Within r2SCAN, 155Gd Mössbauer spectroscopy of Ra2GdAg5S6 [C2/m] is found to have a Gd Mössbauer isomer shift with respect to a source in SmPd3 of 0.57 mm/s, an e²qQ for Gd of 2.70 mm/s, an electric field gradient (EFG) V_zz at gadolinium nuclei of 6.13 ×10²¹ V/m² and a Gd quadrupolar asymmetry parameter η_Q of 0.48.
Within r2SCAN, 155Gd Mössbauer spectroscopy of GdYb2VO6 [C2/m] is found to have a Gd Mössbauer isomer shift with respect to a source in SmPd3 of 0.41 mm/s, an e²qQ for Gd of -7.27 mm/s, an electric field gradient (EFG) V_zz at gadolinium nuclei of -16.5 ×10²¹ V/m² and a Gd quadrupolar asymmetry parameter η_Q of 0.93.